Computed values

Hf3ZnN (space group Pm-3m) by DFT-r2SCAN → mass per unit volume 12.24 g/cc, mean NN distance 2.366 Å, unit-cell parameter a 4.369 Å, average of the 2 shortest interatomic distances from the Hf site 2.185 Å
Nb4PdAg (space group Cmmm) by optB88-vdW → volume per atom 17.3 A^3/atom
GaSbNP (space group P3m1) by MS2 (remark: doubtful: it includes the strain energy of another functional's geometry) → formation energy 0.14 eV/atom
Nb3As (space group Pm-3n) by BEEF-vdW (remark: doubtful) → mean density of states in a window of roughly ±0.2 eV centred on E_F 0.578 states/eV per atom
NiPtAg2O4 (space group P2/m), -3% strain applied along the [010] axis by PET-OMat-S (machine-learned potential) → energy relative to the unstrained structure 6.394 meV atom⁻¹, uniaxial stress σ (positive in tension) -5.266 GPa
O1-NiO2, under +3% shear between [11-20] and [0001] by HSE06+D3 → computed minimum direct energy gap 2.819 eV, energy relative to the unstrained structure 0.149 meV atom⁻¹, shear stress component 0.164 GPa
ordered Sc0.25In0.5Al0.25N (space group R3m) by MACE-MPA-0 (machine-learned potential) → elastic tensor component C44 93.60 GPa, ν_VRH 0.270, longitudinal acoustic velocity (polycrystalline average) 7.120 km/s, transverse elastic wave velocity in the polycrystal 3.996 km/s, Debye temperature from elastic constants 586.6 K
BaCu2O4 (space group I41/a) by AM05 → formation energy -1.23 eV/atom
HgZn4Te5 (space group R3m), at 2 GPa by DFT-HSE06 → computed minimum direct energy gap 1.432 eV
Hf2Nb2N3 (space group Imm2) by MACE-MPA-0 (machine-learned potential) → formation energy -1.30 eV/atom
BeZn2S2Te (space group Imm2) by DFT-PBEsol → formation energy -0.66 eV/atom
LaCuAlSi2 (space group I-4m2) by DFT-r2SCAN → formation energy -0.51 eV/atom